First-principles data

hybrid DFT (HSE06) run on LiLu2NbO6 (P21/c), +1.6% biaxial strain in the (010) plane, other dimensions held finished: electron band mass = 1.35 m₀
DFT-PBEsol run on monoclinic C₁₂H₈AgN₅O₃ (#5) (remark: doubtful) finished: electron band mass = 3.40 m₀
optB88-vdW run on monoclinic PbGe₂Cl₆ (#12), -3% uniaxial strain along [100] finished: electron band mass = 0.50 m₀
hybrid DFT (HSE06) run on Sc2LiAgSe4 (Ima2) finished: electron band mass = 0.64 m₀